Simulation summary

formula; system; theory; remark; thermochemical reaction threshold ΔE(0 K) [eV]
gas-phase dissociative electron attachment e⁻ + TeMePh → TePh⁻ + CH3; -; PBE0-D3(BJ)//ωB97X-D3(BJ); not checked against measurements; 0.11
gas-phase dissociative electron attachment e⁻ + MnEt(CO)4 → Mn(CO)4⁻ + C2H5; -; ωB97M-V//ωB97X-D3(BJ); "not checked against measurements; far from the other functionals"; 0.72
gas-phase dissociative electron attachment e⁻ + Zr(NMe2)3(OSiH3) → Zr(NMe2)3⁻ + SiH3O; -; r²SCAN-D4//ωB97X-D3(BJ); not checked against measurements; 5.57
gas-phase dissociative electron attachment e⁻ + Zr(NMe2)3(O2CH) → Zr(NMe2)2(O2CH)⁻ + NMe2; -; B2GP-PLYP-D3(BJ)//ωB97X-D3(BJ); not checked against measurements; 3.63
gas-phase dissociative electron attachment e⁻ + AcOnBu → CH3CH2CH2CHOC(O)CH3⁻ + H; parent molecule: butyl acetate; CCSD(T)//ωB97X-D3(BJ); not checked against measurements; 3.59
gas-phase dissociative ionization e⁻ + TeCl(NEt2) → TeCl + NEt2⁺ (rearranged) + 2 e⁻; -; B2GP-PLYP-D3(BJ)//ωB97X-D3(BJ); not checked against measurements; 7.08
gas-phase ion-pair formation e⁻ + ZrF2(NMe2)2 → ZrF2(NMe2)⁻ + NMe2⁺ (rearranged) + e⁻; -; r²SCAN-D4//ωB97X-D3(BJ); not checked against measurements; 9.08
gas-phase dissociative electron attachment e⁻ + SeCl(OSiMe3) → SeCl⁻ + OSiMe3; -; r²SCAN-D4//ωB97X-D3(BJ); not checked against measurements; 0.37
gas-phase dissociative ionization e⁻ + SeCl(SMe) → SeCl + SMe⁺ (rearranged) + 2 e⁻; -; r²SCAN-D4//ωB97X-D3(BJ); not checked against measurements; 10.44
gas-phase dissociative electron attachment e⁻ + Zr(NCO)(NMe2)3 → Zr(NMe2)3 + NCO⁻; -; r²SCAN-D4//ωB97X-D3(BJ); not checked against measurements; 1.95
the gas-phase dissociative ionization e⁻ + ZrH(iPr)3 → ZrH(iPr)2 + iPr⁺ + 2 e⁻; -; ωB97M-V//ωB97X-D3(BJ); not checked against measurements; 9.99
gas-phase dissociative ionization e⁻ + ScCl2(OSiMe3) → ScCl(OSiMe3) + Cl⁺ + 2 e⁻; -; CCSD(T)//ωB97X-D3(BJ); not checked against measurements; 18.23
gas-phase ion-pair formation e⁻ + BMe2(CH2SiMe3) → BMe2⁺ + CH2SiMe3⁻ + e⁻; -; PBE0-D3(BJ)//ωB97X-D3(BJ); not checked against measurements; 9.73
gas-phase dissociative ionization e⁻ + MoO2H(iPr-amd) → Mo(O)H(iPr-amd) + O⁺ + 2 e⁻; iPr-amd: N,N'-diisopropylacetamidinato; PBE0-D3(BJ)//ωB97X-D3(BJ); "not checked against measurements; a ground state's spin is unsure"; 19.96
gas-phase ion-pair formation e⁻ + YH(NMe2)2 → Y(NMe2)2⁺ + H⁻ + e⁻; -; B2GP-PLYP-D3(BJ)//ωB97X-D3(BJ); not checked against measurements; 7.62
SbCl2⁻ + t-Bu channel of dissociative electron attachment to gas-phase Sb(tBu)Cl2; -; B2GP-PLYP-D3(BJ)//ωB97X-D3(BJ); "not checked against measurements; a ground state's spin is unsure"; 0.45
the gas-phase ion-pair formation e⁻ + Y(iPr)Cl2 → Y(iPr)Cl⁺ + Cl⁻ + e⁻; -; B2GP-PLYP-D3(BJ)//ωB97X-D3(BJ); not checked against measurements; 7.48
gas-phase ion-pair formation e⁻ + GeEtCl3 → GeCl3⁻ + C2H5⁺ + e⁻; -; CCSD(T)//ωB97X-D3(BJ); not checked against measurements; 7.60
gas-phase dissociative ionization e⁻ + SiF(OMe)3 → SiF(OMe)2 + OCH3⁺ (rearranged) + 2 e⁻; -; CCSD(T)//ωB97X-D3(BJ); not checked against measurements; 12.58
gas-phase dissociative ionization e⁻ + Si(nPr)(OMe)3 → Si(OMe)3 + nPr⁺ (rearranged) + 2 e⁻; -; CCSD(T)//ωB97X-D3(BJ); not checked against measurements; 11.32
dissociative ionization of gaseous LaCl2(NiPr2) to LaCl2⁺ + NiPr2 + 2e⁻ by electron impact; -; B2GP-PLYP-D3(BJ)//ωB97X-D3(BJ); not checked against measurements; 9.83
WCl4(py)⁺ + O + 2 e⁻ channel of gas-phase electron-impact ionization of WOCl4(py); py: pyridine; B2GP-PLYP-D3(BJ)//ωB97X-D3(BJ); not checked against measurements; 13.29
gas-phase dissociative ionization e⁻ + SnH3(NMe2) → SnH3 + NMe2⁺ (rearranged) + 2 e⁻; -; ωB97M-V//ωB97X-D3(BJ); not checked against measurements; 8.27
gas-phase dissociative ionization e⁻ + SiMe3(OiPr) → SiMe3 + OiPr⁺ (rearranged) + 2 e⁻; -; CCSD(T)//ωB97X-D3(BJ); not checked against measurements; 10.86
gas-phase ion-pair formation e⁻ + BCl3(thf) → BCl2(thf)⁺ + Cl⁻ + e⁻; thf: tetrahydrofuran; CCSD(T)//ωB97X-D3(BJ); not checked against measurements; 6.32
gas-phase dissociative ionization e⁻ + PCl2(hmds) → PCl(hmds) + Cl⁺ + 2 e⁻; hmds: bis(trimethylsilyl)amido; r²SCAN-D4//ωB97X-D3(BJ); not checked against measurements; 16.34
gas-phase dissociative ionization e⁻ + Ti(NH2)2(NMe2) → Ti(NH2)2 + NMe2⁺ (rearranged) + 2 e⁻; -; CCSD(T)//ωB97X-D3(BJ); not checked against measurements; 9.59
gas-phase dissociative ionization e⁻ + V(O)Et3 → VEt3⁺ (rearranged) + O + 2 e⁻; -; r²SCAN-D4//ωB97X-D3(BJ); not checked against measurements; 12.99
gas-phase ion-pair formation e⁻ + ScEt3 → ScEt2⁺ (rearranged) + C2H5⁻ + e⁻; -; PBE0-D3(BJ)//ωB97X-D3(BJ); not checked against measurements; 8.42
gas-phase ion-pair formation e⁻ + Co(acac)(C4H6) → Co(acac)⁻ + 1,3-C4H6⁺ + e⁻; acac: acetylacetonato, ligand: butadiene; r²SCAN-D4//ωB97X-D3(BJ); not checked against measurements; 10.45
gas-phase dissociative ionization e⁻ + BMe2(dmp) → BMe2 + dmp⁺ (rearranged) + 2 e⁻; dmp: 3-dimethylaminopropyl; B2GP-PLYP-D3(BJ)//ωB97X-D3(BJ); not checked against measurements; 9.72
gas-phase dissociative electron attachment e⁻ + Nb(tBu)Cl4 → Nb(tBu)Cl3 + Cl⁻; -; PBE0-D3(BJ)//ωB97X-D3(BJ); not checked against measurements; -0.64